First-principles data

formula & space group & system & functional & remark & result & expt. \\
\hline
CaPbRh₂Tl & I4mm & at 5 GPa & DFT-PBEsol & - & minimum optical phonon frequency ω_min at the Γ point (imaginary modes negative) 45.21 cm-1 & - \\
Cu₂GaInTe₄ & I4̄2m & +1.5% (001) biaxial strain & N12 & - & minimum optical phonon frequency ω_min at the Γ point (imaginary modes negative) 51.94 cm-1 & - \\
Ag₅Sn & R32 & - & DFT (r2SCAN) & - & minimum optical phonon frequency ω_min at the Γ point (imaginary modes negative) 64.86 cm-1 & - \\
AlLaSn & P6̄m2 & - & HISS & - & minimum optical phonon frequency ω_min at the Γ point (imaginary modes negative) -65.94 cm-1 & - \\
AuGaHfPd & F4̄3m & - & vdW-DF2 & - & minimum optical phonon frequency ω_min at the Γ point (imaginary modes negative) 76.57 cm-1 & - \\
SnGeSi6 & Pmm2 & - & DFT-PBEsol & - & minimum optical phonon frequency ω_min at the Γ point (imaginary modes negative) 68.24 cm-1 & - \\
CsF₆KZr & P312 & -4.5% (101̄0) biaxial strain & DFT (r2SCAN) & - & minimum optical phonon frequency ω_min at the Γ point (imaginary modes negative) -27.06 cm-1; orientationally averaged electronic relative permittivity ε_r,∞ 1.923; isotropically averaged refractive index n(λ → ∞) 1.387 & - \\
O₂Si & C2 & uniaxially strained by +1.5% along [100], zero transverse strain & DFT (r2SCAN) & - & minimum optical phonon frequency ω_min at the Γ point (imaginary modes negative) 61.12 cm-1; orientationally averaged electronic relative permittivity ε_r,∞ 1.968; isotropically averaged refractive index n(λ → ∞) 1.403 & unstrained O2Si (amorphous): electronic permittivity 2.1, refractive index 1.458 (fibre core) \\
Rb2Ag2SeTe & P-6m2 & -1% biaxial strain in the (10-10) plane & DFT-PBEsol & - & minimum optical phonon frequency ω_min at the Γ point (imaginary modes negative) 39.26 cm-1 & - \\
NbSSe₃W & P3m1 & +0.8% (0001) biaxial strain & rVV10 & - & minimum optical phonon frequency ω_min at the Γ point (imaginary modes negative) 20.55 cm-1 & - \\
rock-salt GaN & Fm-3m & -3% biaxial strain in the (111) plane, other dimensions held & DFT-PBEsol & - & minimum optical phonon frequency ω_min at the Γ point (imaginary modes negative) 317.6 cm-1 & - \\
MoZrCrRu & P4mm & - & DFT (r2SCAN) & - & minimum optical phonon frequency ω_min at the Γ point (imaginary modes negative) 107.3 cm-1 & - \\
Al2Se5 & I4/m & +0.5% biaxial strain in the (001) plane & PBEsol+D3(BJ)-ATM & - & minimum optical phonon frequency ω_min at the Γ point (imaginary modes negative) 100.0 cm-1; orientationally averaged electronic relative permittivity ε_r,∞ 11.10; isotropically averaged refractive index n(λ → ∞) 3.332; birefringence n_∥ − n_⊥ relative to the optic axis -0.882 & - \\
Br₂F₂KRb & Cmcm & +1.5% (100) biaxial strain & DFT (r2SCAN) & - & minimum optical phonon frequency ω_min at the Γ point (imaginary modes negative) 33.62 cm-1; orientationally averaged electronic relative permittivity ε_r,∞ 2.642; isotropically averaged refractive index n(λ → ∞) 1.625 & - \\
BCo₃Zr & Pm3̄m & using the ZrRh₃B cell parameters & DFT (LDA) & - & minimum optical phonon frequency ω_min at the Γ point (imaginary modes negative) 91.11 cm-1 & - \\
D022 NbPd₃ & I4/mmm & under +3.6% shear between [110] and [001] & PET-MAD-S 1.6 (machine-learned potential) & - & minimum optical phonon frequency ω_min at the Γ point (imaginary modes negative) 139.8 cm-1 & - \\
B₂CoFe & Amm2 & - & hybrid DFT (HSE06) & doubtful & minimum optical phonon frequency ω_min at the Γ point (imaginary modes negative) 208.0 cm-1 & - \\
linzhiite (FeSi₂) & - & +1% [001] uniaxial strain & PET-OMat-S (machine-learned potential) & - & minimum optical phonon frequency ω_min at the Γ point (imaginary modes negative) 212.2 cm-1 & - \\
CdCu₂S₂Se₂Ti & C2 & - & PET-OMAD-S (machine-learned potential) & - & minimum optical phonon frequency ω_min at the Γ point (imaginary modes negative) 50.37 cm-1 & - \\
Z-phase CrNTa & - & +1.5% (001) biaxial strain & MACE-MPA-0 (machine-learned potential) & - & minimum optical phonon frequency ω_min at the Γ point (imaginary modes negative) 68.14 cm-1 & - \\
CNbTi & R3m & - & PET-OMAD-S (machine-learned potential) & - & minimum optical phonon frequency ω_min at the Γ point (imaginary modes negative) 232.1 cm-1 & - \\
C₂F₄ & P2₁/c & at 3 GPa & HSE06+D3 & - & minimum optical phonon frequency ω_min at the Γ point (imaginary modes negative) 75.02 cm-1 & - \\
S₃SeTi₂ & P3̄m1 & using the Hf₂S₃Se cell parameters & rVV10 & - & minimum optical phonon frequency ω_min at the Γ point (imaginary modes negative) -123.7 cm-1 & - \\
BaTi2O5 & Pmmn & - & DFT-PBEsol & - & minimum optical phonon frequency ω_min at the Γ point (imaginary modes negative) 66.99 cm-1; orientationally averaged electronic relative permittivity ε_r,∞ 4.139; isotropically averaged refractive index n(λ → ∞) 2.034 & - \\